First-principles data

Formula & Symmetry & Theory & Result \\
\hline
Sr$_{2}$Zn & #140 & HISS & average DOS within approximately ±0.2 eV of the Fermi level 0.818 states/eV per atom \\
VSeCl & #12 & rVV10+SOC & average DOS within approximately ±0.2 eV of the Fermi level 0.530 states/eV per atom; maximum site-projected spin moment 0.380 Bohr magnetons; largest absolute orbital contribution to an atom's magnetic moment 0.012 Bohr magnetons \\